- bare cubic TaN(100), distorted, surface Ta atom (bonded to 5 N, and to S of the adsorbate; 0.5 Å below the adsorbate-free surface's top heavy atom) beside reacted SOCl2 (split into OS (on Ta) and 2 × Cl (on Ta)), coverage 0.65 per nm²: r2SCAN ΔSCF on r2SCAN+rVV10 geometries (remark: its lab check passed, but had no case like this; the thin slab distorts; the surface is metastable, as it has a lower form; the slab is probably too thin, so it may be 0.4 eV off; other products may be lower) tantalum 4f7/2 core-electron binding energy shift (ΔCEBE) from the same level in the substrate -0.31 eV, initial-state component of the Ta 4f7/2 binding energy shift with respect to the substrate line -0.42 eV, ΔBE_final(Ta 4f7/2) vs. substrate peak 0.11 eV
- Cu in Fm-3m, cubic, pair of substitutional nickel (replacing copper) and interstitial hydrogen atoms, 108-site supercell, 3.99 Å apart, sharing 1 host neighbour, H beside 6 Cu: r²SCAN d<sub>min</sub>(H-Cu) 1.82 angstrom
- Ru(hfac)2(CO)2 adsorbed on Ru(0001) precovered with 13.2 Al per nm², 1.59 nm² cell, hfac: hexafluoroacetylacetonate: RPBE//rev-vdW-DF2 (remark: the same calculation in rev-vdW-DF2 missed its lab check on clean surfaces; the surface itself rearranges; an adsorbed state may be short-lived; the search may have missed a lower arrangement of the layer) E<sub>ad</sub> (negative = bound) 0.09 eV
- a-HfO<sub>2</sub> with OH coverage of 6.7 nm⁻², surface Hf atom (bonded to 6 O, and to O of the adsorbate; 3.3 Å below the adsorbate-free surface's top heavy atom; one of 2 alike) beside intact adsorbed Ti(OMe)4, coverage 0.84 per nm²: r2SCAN+rVV10 (remark: one small patch, and a learned potential made the glass; a bond of the surface opens) shortest Hf–O bond 2.05 angstrom, longest Hf–O bond 2.19 angstrom, Hf–O bond length to the adsorbate 2.20 angstrom